Computed values

an adlayer of CO on Sc/Si-terminated ScSi(010) (axes c < a < b), 1.16 nm² cell by optB88-vdW//rev-vdW-DF2 (remark: not checked against measurements; the surface itself rearranges; the program warned about an electronic state) → integral adsorption energy per adsorbate at 13.8 nm⁻² (negative if bound) -0.96 eV
bare Si(100) slab with p(2×2) dimer buckling, Cr atom (bonded to 6 C) of intact adsorbed Cr(CO)6, coverage 0.85 per nm² by PBEsol ΔSCF on r2SCAN+rVV10 geometries (remark: its lab check passed, but had no case like this; its calibration, in a metal, may not carry over; less sure, as electrons probably drifted into a level that the hole pulls down; less sure for a transition metal in a compound) → Cr 2p3/2 XPS peak position on a binding-energy scale zeroed at the adsorbate-free surface's vacuum level and calibrated with one measured line 580.06 eV
a free-standing (010) film of 2 cation layers cut from polar orthorhombic (Pmn21) HfO2, indexed on a 3.4 × 5.1 × 3.8 Å cell, bare by r2SCAN+rVV10 (remark: this method missed its lab check) → (d_1,2 − d_bulk)/d_bulk for cation planes numbered from the surface (mean over both sides of the slab) 1.2 %
InGaZnO4 (P2/m), interstitial N, Ga and Zn ordered in rows, charge +2, C1 symmetry, local vibrational mode: the 3rd highest of 3 found about its light atoms, mostly of atoms other than the defect's N by PBEsol at r2SCAN's lattice (remark: its lab check passed, but had no case like this; further local modes may be missing) → harm. freq. 745 cm^-1
gaseous Si(iBu)F3, name: trifluoro(isobutyl)silane by ωB97X-D3(BJ) → zero-point energy EZP 3.616 eV
alpha-Al2O3 (R-3c), C on O's site next to interstitial Cu, charge -1, C1 symmetry, local vibrational mode: the highest of 2 by PBEsol at r2SCAN's lattice (remark: its lab check passed, but had no case like this) → harm. freq. 1019 cm^-1
amorphous SiO2 with 4.1 OH per nm², reaction Hacac → acac* + H* (by O-H scission, opening one of the surface's Si-O bonds; Hacac = acetylacetone (enol)), 1.45 nm² cell by optB88-vdW//r2SCAN+rVV10 (remark: r2SCAN+rVV10 missed its lab check on barriers; one patch of a glass that a learned potential made; the slab has a lower form) → activation barrier relative to the adsorbed state 1.42 eV, energy of the transition state with respect to the separated reactants 0.10 eV
the reaction CH3N(CH2)NH2* → CH2N(CH2)NH2* + H* on Cu(111) by RPBE//rev-vdW-DF2 (remark: not checked against measurements) → ΔE of reaction with adsorbates at infinite separation 0.54 eV
cyclo-CH2CH2CH2CHCH adsorbed on Ru(10-11) by rev-vdW-DF2 → shortest C–Ru bond length between adsorbate and surface 2.15 angstrom, shortest H–Ru bond length between adsorbate and surface 1.94 angstrom, d_max(C-H) within the adsorbate 1.16 angstrom, longest carbon-carbon bond length in the adsorbate 1.54 angstrom
Mn at a Σ = 19 (116)[1-10] symmetric tilt GB in body-centred cubic Mo, one solute atom per 0.61 nm² by RPBE (remark: the same calculation in r2SCAN missed its lab check) → E_seg at the most favorable segregation site, relative to a substitutional site in bulk Mo (negative if bound) -1.04 eV
clean (100) surface of TiN, reaction Ru(EtCp)2 → Ru(EtCp)* + EtCp* (Ru(EtCp)2 = bis(ethylcyclopentadienyl)ruthenium), 1.16 nm² cell by optB88-vdW//r2SCAN+rVV10 (remark: not checked against measurements) → reaction energy with the products still adsorbed, referenced to the separated reactants -1.95 eV
abstraction SiBr4(g) + CH3(g) → SiBr3(g) + CH3Br(g) by transition-state theory with Eckart tunneling on CCSD(T)//ωB97X-D3(BJ) (remark: this method's rates of abstraction were about tenfold off measurements; its basis overbinds saddles with such heavy atoms, so the barrier is probably too low) → log₁₀[k∞(100 °C)/(cm³ molec⁻¹ s⁻¹)] -25.1, log₁₀[k∞(200 °C)/(cm³ molec⁻¹ s⁻¹)] -22.5, log₁₀[k∞(300 °C)/(cm³ molec⁻¹ s⁻¹)] -20.8, log₁₀[k∞(400 °C)/(cm³ molec⁻¹ s⁻¹)] -19.6
gaseous MoCpCl(CO)2⁻, doublet, anion of: dicarbonylchloro(cyclopentadienyl)molybdenum by ωB97X-D3(BJ) → chlorine–molybdenum–cyclopentadienyl angle 119 degrees
aqueous cleavage of the Si-Br bond of Si(SiH3)3-Br (a cluster model of silicon after a halogen's etch) by HO2⁻ (keeping its O-O bond), 3 further explicit waters, etchant at 1 mol/L, associative path by ωB97M-V/SMD//B3LYP-D4 (remark: this method missed its lab check; rough, as its top isn't a saddle) → Gibbs free energy barrier at 25 °C (largest rise from the reactants or any preceding minimum) 30.9 kJ mol⁻¹, log10 of the Eyring rate constant per bond (s⁻¹) at 25 °C and 1 M etchant 7.4
orthorhombic Li4Ba3Bi4 (Immm), r2SCAN structure, axes a < b < c by r2SCAN meta-GGA (remark: without dispersion, so weakly bound layers or chains may lie too far apart) → ballistic-limit conductance per cross-sectional area, current crossing the (001) plane 0.0172 ×10¹⁵ S/m², ballistic-limit conductance per cross-sectional area, current crossing the (100) plane 0.0514 ×10¹⁵ S/m², ballistic-limit conductance per cross-sectional area, current crossing the (010) plane 0.0874 ×10¹⁵ S/m², ballistic-limit conductance per cross-sectional area, current crossing the (110) plane 0.0675 ×10¹⁵ S/m², ballistic-limit conductance per cross-sectional area, current crossing the (101) plane 0.0501 ×10¹⁵ S/m², ballistic-limit conductance per cross-sectional area, current crossing the (011) plane 0.0807 ×10¹⁵ S/m²
gaseous CoH(chd)⁻, quartet, anion of: (1,3-cyclohexadiene)hydridocobalt by ωB97X-D3(BJ) (remark: a ground state's spin is unsure) → Hirshfeld charge of the cobalt atom 0.01 e, Hirshfeld charge of the lone H atom attached to the central Co atom -0.26 e, Hirshfeld charge on the 1,3-cyclohexadiene ligand -0.75 e, Hirshfeld spin population on the Co atom 2.51, Hirshfeld atomic spin population of the lone hydrogen atom on the central cobalt 0.02, Hirshfeld spin population on the 1,3-cyclohexadiene ligand 0.47
free-standing ZrO2 slab (parent phase: tetragonal P42/nmc, orientation: (112), cation layers: 8), indexed on a 3.6 × 3.6 × 5.2 Å cell, with 1 HCl taken up on each face per 37 Å² cell by r2SCAN+rVV10 (remark: not checked against measurements; it may have no barrier to the lower form; sensitive to the arrangement of H; only metastable) → absolute electrostatic potential energy difference between the vacuum regions on either side of the slab 0.24 eV, change in ionization potential relative to the bare film (from the bulk VBM, averaged over both surfaces) 2.48 eV
monoclinic HfZrO4 (Pc), platinum atom occupying a hafnium lattice site (Pt_Hf), polar orthorhombic phase, Hf and Zr in alternate (001) planes, charge 0, atom: O with 1 Hf at 2.01 Å and 2 Zr at 2.02 to 2.13 Å, 2.9 Å from the defect by PBEsol ΔSCF on r2SCAN geometries (remark: such values missed their lab check) → ΔEB(O 1s) relative to the same site in the perfect lattice -0.57 eV, O 1s core-level shift with respect to the site-averaged pristine bulk value -0.34 eV
hexagonal CaPt5 (P6/mmm), r2SCAN structure by GGA-PBEsol → ρλ along the a axis at constant λ 14.2 ×10⁻¹⁶ Ω m², ρ₀λ product along c (constant mean free path approximation) 8.54 ×10⁻¹⁶ Ω m², resistivity-mean free path product ρλ in the constant-λ approximation (from the orientationally averaged conductivity) 11.6 ×10⁻¹⁶ Ω m²
Li-site Ta at the (11-20) 180° domain boundary in R3c LiNbO3, the Y wall, charge +4, defect at (0.25, 0.25, 0.25) of the non-polar parent's rhombohedral cell, one defect per 82 Å² of wall by r2SCAN on r2SCAN+rVV10 geometries (remark: not checked against measurements; a well on the path isn't counted; uncorrected for its images' field, which can attract the wall) → energy barrier for the DW to step through the point defect, easy direction of motion 1.384 eV, Ea for the wall step through the defect, harder direction 1.392 eV, ΔE_barrier for the DW to pass the defect, overall, easier direction 1.440 eV, largest overall uphill energy for the domain wall to get past the defect, harder of the two directions 1.513 eV
reaction of H3O⁺(aq) with the SiO2 model cluster SiF3-OSi(OH)F2 that hydrolyzes the Si–O bond, 3 further explicit waters, etchant at 1 mol/L, associative path by PBE0-D3(BJ)/SMD//B3LYP-D4 (remark: this method missed its lab check; the change with temperature is unreliable; probably too high, as the hydronium must stay beside the bond) → log10 of the Eyring rate constant per bond (s⁻¹) at 80 °C and 1 M etchant 0.7, log10 of the Eyring rate constant per bond (s⁻¹) at 160 °C and 1 M etchant 1.0
H-occupied O vacancy in amorphous In-Ga oxide with In:Ga = 2:1, mean over 9 sites with 2 In + 1 Ga around the site by HSE06 hybrid DFT (remark: a learned potential made the glass; not checked against measurements; in r2SCAN it would probably ionise first at some sites) → lowest single-hop barrier from metal-bound H to hydroxyl, charge state +1 1.18 eV
gas-phase dissociation SiBr(OMe)2⁺ → Si(OMe)2 + Br⁺ by ωB97M-V//ωB97X-D3(BJ) (remark: not checked against measurements) → E_diss at 0 K 7.03 eV
gas-phase reaction Hf(iPr)4 → HfH(iPr)3 + propene by PBE0-D3(BJ) (remark: not checked against measurements; the saddle lies below the separated products) → ΔH‡ (298 K), one step 112.9 kJ mol⁻¹, ΔS^‡ for one step at 298 K, 1 bar -27 J/(mol K)